Calculated properties

Calculations on Os<sub>Cd</sub> in zinc-blende cadmium(II) telluride (spin state with total moment 2 μB for defect charge 0 and 3 μB for defect charge -1) with HISS (remark: the spin is unsure; a lower electronic state was found; from an extrapolated curve; such barriers missed their lab check, and real ones can be far lower) yield a classical capture barrier from the configuration-coordinate curves (hole capture at charge -1) of 1.86 eV.
Calculations on the reaction Si2H6* → SiH3SiH2* + H* on Ni/Si-terminated NiSi(111) precovered with 2.6 PF3 per nm² (1.16 nm² cell) with optB88-vdW//rev-vdW-DF2 (remark: the same calculation in rev-vdW-DF2 missed its lab check on clean surfaces' barriers; the layer rearranges into a higher form than its reference, and a lower one may exist; it binds differently on the clean surface; the clean surface's value is doubtful) yield an energy of the transition state less that on the clean surface, both relative to the gas of 0.44 eV.
Calculations on hexafluoroacetylacetone (enol) adsorbed on fluorinated anatase TiO2(101), with 5.2 terminal F and 5.2 bridging F per nm² (0.86 intact molecules per nm²) with RPBE-D3//r2SCAN+rVV10 (remark: not checked against measurements) yield an adsorption energy (negative if bound) of -0.38 eV.
With HISS, we obtain for silicon on the hafnium site near the interface of o-Hf<sub>0.5</sub>Zr<sub>0.5</sub>O<sub>2</sub>(100) on a-SiO<sub>2</sub> (6.3 Å on the Hf<sub>0.5</sub>Zr<sub>0.5</sub>O<sub>2</sub> (orthorhombic) side of interface 1, site bonded to 7 oxygen atoms) (remark: one site in one model; involves a charge at which the stack's own anions bond to each other; the same calculation in HSE06 missed its lab check) an effective correlation energy U (charge +1) of -0.39 eV.
With r2SCAN+rVV10, we obtain for the reaction Si-O + HCl → Si-Cl + H-O of one molecule with one Si-O bond in amorphous SiO2 of ordinary density, built by bond switching (at one 1.63 Å bond picked for a low product, with the attacked Si bonded to 4 O, and the leaving O to 2 Si at an angle of 130° to the bond, at the transition state) (remark: the glass is a bond-switching model) a Bader charge of the attacked Si of 3.22 e, a Bader charge of the leaving O of -1.57 e, a Bader charge of the molecule's Cl of -0.68 e and a Bader charge of the transferred H of 0.64 e.
With HSE06 on r2SCAN geometries, we obtain for a Ga atom (bonded to 4 O; 3.58 Å from the defect) at an O vacancy holding one H (charge +1; as H on metal; the missing O was bonded to 3 Ga; nearest metals Ga at 1.8 Å, Ga at 1.9 Å, Ga at 2.8 Å, Ga at 3.5 Å and Ga at 3.7 Å) in amorphous Ga-Zn oxide (Ga:Zn = 2:1) (remark: such values missed their lab check; a learned potential made the glass; includes a lasting rearrangement of the glass) a quadrupole coupling C_Q of ⁷¹Ga of 16.4 MHz.
With PBE0-D3(BJ) on r2SCAN+rVV10 geometries, we obtain for the reaction Ge-O + HBr → Ge-Br + H-O of one molecule with one Ge-O bond in vitreous GeO<sub>2</sub> (attack on Ge bonded to 4 O, cleaving one typical 1.76 Å bond to O that bridges 2 Ge at 116°) (remark: barely checked against measurements; a learned potential made the glass; probably about 0.2 eV too low, to judge by coupled cluster on molecules; the highest of 2 saddles; the attacked bond doesn't fully break) a transition-state energy (relative to the free gas and the empty glass) of 0.63 eV and an activation barrier (from the molecule's lowest state beside the bond) of 0.64 eV.
With r2SCAN with HSE06 band edges, we obtain for Si<sub>P</sub> in gallium aluminum phosphide (Ga<sub>3</sub>AlP<sub>4</sub>) in No. 215 (ordered alloy, under the most favorable growth conditions for the defect, Δμ_Si = 0 eV and Δμ_P = -1.05 eV relative to the elemental phases) (remark: not checked against measurements) a formation energy with Fermi level at valence band top (charge -1) of 1.85 eV and a formation energy with Fermi level in mid gap of 0.71 eV.
Calculations on the etch step HF(g) → F (on 1 Al) + H (on 1 O), with the surface's O-Al and O-Al parted (HF splitting its H-F bond, starting over Al and O) on amorphous Al<sub>2</sub>O<sub>3</sub> with 7.2 × 10¹⁴ F atoms/cm² (1.11 nm² supercell) with r2SCAN+rVV10 (remark: one patch of a glass that a learned potential made; the surface is metastable, as it has a lower form) yield a change in the cell's outward dipole (with the products adsorbed, from the surface before the step) of -0.14 e Å.
Calculations on CCHCHCO adsorbed on Ir(100) with RPBE//rev-vdW-DF2 (remark: the same calculation in rev-vdW-DF2 missed its lab check) yield a formation energy (against CH4(g), H2O(g) and H2(g)) of 5.32 eV.
With r2SCAN with semicore states, we obtain for an O atom (bonded to 4 In at 2.09 to 2.26 Å) in amorphous-phase In<sub>2</sub>O<sub>3</sub> (pristine structure from quench run 7) (remark: such values missed their lab check; a learned potential made the glass) a quadrupole coupling C_Q of ¹⁷O of 2.46 MHz.
With r2SCAN, we obtain for polar orthorhombic (Pca21) ZrO2 with La on 6.25% of the cation sites and Nb on 6.25% of the cation sites ((001) film at -2% biaxial strain, one quasi-random Zr28La2Nb2O64 cell, lowest unconstrained path found for polarization reversal in 32 formula units) (remark: not checked against measurements) a switching barrier of 17.4 meV per formula unit.
With r2SCAN ΔSCF on r2SCAN+rVV10 geometries, we obtain for an Al atom (bonded to O and 2 C, and to N of the surface) of intact adsorbed AlMe2(OiPr) on bare GaN(10-10) surface (coverage 1.01 × 10¹⁴ cm⁻²) (remark: its lab check passed, but had no case like this; its calibration, in a metal, may not carry over; at best metastable, as a reacted form is lower) a core-level Al 2p3/2 binding energy (from the vacuum level of the adsorbate-free surface, calibrated to one measured line) of 77.52 eV.
Calculations on the Ga<sub>Al</sub>–O<sub>N</sub> complex in 2H-aluminium nitride (charge 0, spin 1/2, about Cs symmetry, nucleus: N with 3 Al at 1.86 to 1.88 Å and 1 Ga at 1.97 Å, 1.97 Å from the atom with the most spin) with HSE06 (remark: this charge is never the stable one) yield a principal ¹⁴N hyperfine value (smallest in size) of 35.8 MHz, a principal ¹⁴N hyperfine value (middle in size) of 36.0 MHz, a principal ¹⁴N hyperfine value (largest in size) of 49.0 MHz and a core-polarization part of the isotropic ¹⁴N hyperfine coupling of -3.61 MHz.
With spin-polarized r2SCAN+rVV10 on geometries relaxed without spin, we obtain for (001)-oriented polar orthorhombic ZrO<sub>2</sub> (space group Pca2_1) between short-circuited titanium-terminated TiN(111) electrodes (8 cation planes thick, rock-salt TiN strained to fit the film, abrupt single-domain model, polarization counted from cubic fluorite, with 1/2 O added and 1/2 H added for each outermost cation at its top interface, polarized toward the top interface) (remark: the same calculation in HSE06 missed its lab check) an electron barrier (interface that the polarization points away from) of 0.84 eV, an electron barrier (interface that the polarization points toward) of 0.68 eV, a hole barrier (interface that the polarization points away from) of 3.61 eV and a hole barrier (interface that the polarization points toward) of 3.77 eV.
Calculations on Be on Si's site in HfSiO4 in I41/amd with DD-RSH-CAM yield an emission width at 300 K (electron capture at charge -1) of 0.84 eV.
With r2SCAN, we obtain for W on Mo's site in Mo in Im-3m (108-site supercell) a magnetic moment of W of 0.00 μB.
Calculations on the Mg<sub>Zn</sub>–Va<sub>O</sub> complex in wurtzite zinc(II) oxide (spin state with total moment 0 μB for defect charge +2 and 1 μB for defect charge +1) with DD-r2SCAN (remark: one charge is never the lowest (negative U); the pair isn't bound at some charges; from an extrapolated curve; such values missed their lab check) yield a relaxation energy (charge +1, from the geometry of charge +2) of 1.07 eV and a Huang Rhys factor (charge +1, from the geometry of charge +2) of 56.
With transition-state theory with Eckart tunneling on ωB97M-V//ωB97X-D3(BJ), we obtain for the gas-phase reaction CH3CH2SH + SiCl(OSiH3)3 → HCl + Si(OSiH3)3(SCH2CH3) (second reactant: a molecular model of a chloride; surface modeled: silica) (remark: not checked against measurements) a log10 of the reaction probability per collision (100 °C, high-pressure limit) of -22.5, a log10 of the reaction probability per collision (200 °C, high-pressure limit) of -19.3, a log10 of the reaction probability per collision (300 °C, high-pressure limit) of -17.2 and a log10 of the reaction probability per collision (400 °C, high-pressure limit) of -15.7.
With rev-vdW-DF2, we obtain for the band of the skeletal bend at Ru bonded to C and 9 Ru (mixed with the skeletal bend at CH bonded to two C, Pt and Ru; skeletal bend at C bonded to three C and Pt; one mode per cell) at the reacting site after the step Pt(MeCp)Me3 → C9H15Pt* + H* (Pt(MeCp)Me3 dissociates at a C-H bond of the ring's methyl) on bare (0001)-oriented Ru (1.0 nm² supercell) (remark: such values missed their lab check in r2SCAN+rVV10; the product may have lower forms) a harmonic wavenumber of 607 cm-1.
Calculations on polar orthorhombic HfO<sub>2</sub> with Sn substituting for 6.25% of the cations (ε = +2% (biaxial), (001) film, Hf<sub>30</sub>Sn<sub>2</sub>O<sub>64</sub> SQS supercell, uniform P reversal, oxygen moving across the cation planes via a Pbcm structure) with r2SCAN+rVV10 (remark: not checked against measurements) yield a switching barrier of 174.2 meV per formula unit, an energy of the reversed state relative to the start, with the dopants left in place of 0.2 meV per formula unit and a spontaneous polarization (half the charge switched along c) of 74.2 μC/cm².
Calculations on the gas-phase dissociative ionization e⁻ + GeEt2Cl2 → GeEt2Cl + Cl⁺ + 2 e⁻ with CCSD(T)//ωB97X-D3(BJ) (remark: not checked against measurements) yield a thermochemical threshold energy at 0 K of 17.23 eV.
Calculations on an ordered monolayer of the thiol C10H5F17S (R-SH → RS* + ½ H2, R = 1H,1H,2H,2H-perfluorodecyl) on bare TiC(100) surface (3.57 × 10¹⁴ molecules/cm², 2 per cell) with BEEF-vdW on rev-vdW-DF2 geometries (remark: this kind of calculation missed its lab check; such changes were mostly too negative) yield a change in work function on coating of 0.01 eV.
With HISS, we obtain for the S<sub>As</sub>–Va<sub>As</sub> complex in zinc-blende gallium(III) arsenide in No. 216 (spin state with total moment 0 μB for defect charge 0 and 1 μB for defect charge -1) (remark: the same atoms are lower as another defect; it has rearranged away from the named sites; such values missed their lab check) a relaxation energy (charge 0, from the geometry of charge -1) of 0.61 eV and a relaxation energy (charge -1, from the geometry of charge 0) of 0.93 eV.